Task: estimate the r²SCAN result for tetragonal NiPd₂Fe₄Mn (P4/mmm) (+2.4% uniaxial strain along [100]).
Answer: reflectance at 589 nm 60.35 %, refractive index at 589 nm 2.913 and refractive index at 193 nm 1.105

Task: estimate the PBEsol result for TiP-type HfAs (P63/mmc) (+3% biaxial strain in the (0001) plane).
Answer: reflectance at 589 nm 45.29 %, refractive index at 589 nm 2.827, refractive index at 193 nm 1.840 and extinction coefficient at 193 nm 2.403